With r²SCAN+rVV10, we obtain for V(110) (Im-3m) on top of TiO2(112) (I41/amd) (remark: this method failed a lab check: work of separation) a work of separation of 2.97 J/m².
With r2SCAN, we obtain for Ru in contact with BAs(110) an interface energy of 1.45 J/m².